Calculated properties

[r2SCAN+rVV10] copper cluster containing 4 atoms on alpha-cristobalite SiO2(101), single silanol density 4.9 per nm², putative global minimum, unreacted with the surface (remark: this method missed its lab check; the intact adatom is only metastable; the flat form isn't level): energy gain per atom on clustering of isolated adatoms (positive if clustering is favorable) = 1.37 eV